Computed values

RhPb2 (space group I4/mcm), (101) surface, 8.8 Å film
functional: r²SCAN
mean NN distance: 2.779 Å
film thickness t from the outermost nuclear positions: 7.263 Å
min. internuclear distance: 2.684 Å

As3 Ga4 Sb1 (space group No. 215)
functional: LDA
mean NN distance: 2.467 Å
a-axis lattice constant: 5.728 Å
average distance d_avg from Sb to the 4 nearest atoms: 2.564 Å
average distance d_avg from As to the 4 nearest atoms: 2.453 Å

KF (space group Fm-3m), (001) surface, 5.3 Å film
functional: GGA-PBEsol
mean NN distance: 2.596 Å
film thickness t from the outermost nuclear positions: 2.643 Å
min. internuclear distance: 2.596 Å

Al1 Cu1 Ni1 (space group No. 107), (110) facet, film 8.2 angstroms in thickness
functional: GGA-PBEsol
mean NN distance: 2.412 Å
film thickness t from the outermost nuclear positions: 6.398 Å
min. internuclear distance: 2.343 Å

alpha-quartz GeO2
functional: GGA-PBEsol
remark: doubtful
mean NN distance: 1.769 Å
average distance d_avg from Ge to the 4 nearest atoms: 1.772 Å

As2 Mn1 Y1 (space group No. 129), (100) facet, film 5.8 angstroms in thickness
functional: GGA-PBE
mean NN distance: 2.619 Å
film thickness t from the outermost nuclear positions: 3.977 Å
min. internuclear distance: 2.374 Å

C1 Ge2 Si1 (space group No. 156), (11-20) facet, film 3.5 angstroms in thickness
functional: GGA-PBEsol
mean NN distance: 2.019 Å
film thickness t from the outermost nuclear positions: 2.884 Å
min. internuclear distance: 1.762 Å

C54 TiGe2 (space group No. 70), (100) facet, film 4.9 angstroms in thickness
functional: LDA
mean NN distance: 2.394 Å
film thickness t from the outermost nuclear positions: 2.963 Å
min. internuclear distance: 2.325 Å

γ-TiCu, (100) facet, film 4.7 angstroms in thickness
functional: GGA-PBE
mean NN distance: 2.590 Å
film thickness t from the outermost nuclear positions: 2.991 Å
min. internuclear distance: 2.556 Å

Hf3 O8 Zr1 (space group No. 121)
functional: GGA-PBE
remark: doubtful
mean NN distance: 2.064 Å

Pb2 Se3 Sn1 (space group No. 71), (100) facet, film 10.7 angstroms in thickness
functional: r²SCAN
mean NN distance: 2.905 Å
film thickness t from the outermost nuclear positions: 8.504 Å
min. internuclear distance: 2.789 Å

Bi1 Ge2 Sb3 Te8 (space group No. 8), two-dimensional structure, N = 2 layers
functional: rev-vdW-DF2
mean NN distance: 2.982 Å
thickness between the outermost atoms: 25.10 Å
average interlayer spacing: 13.93 Å

Ir1 O4 Pt1 (space group No. 113), (100) facet, film 4.6 angstroms in thickness
functional: GGA-PBE
mean NN distance: 1.953 Å
film thickness t from the outermost nuclear positions: 4.240 Å
min. internuclear distance: 1.923 Å

Al2 Ga1 Tl1 (space group No. 10)
functional: GGA-PBEsol
remark: doubtful
mean NN distance: 3.001 Å

Au1 Cu1 Sn1 (space group No. 139), (001) facet, film 19.2 angstroms in thickness
functional: GGA-PBEsol
mean NN distance: 2.705 Å
film thickness t from the outermost nuclear positions: 16.96 Å
min. internuclear distance: 2.656 Å

Ti2 W3 (space group No. 12), (100) facet, film 6.4 angstroms in thickness
functional: GGA-PBEsol
mean NN distance: 2.585 Å
film thickness t from the outermost nuclear positions: 4.807 Å
min. internuclear distance: 2.518 Å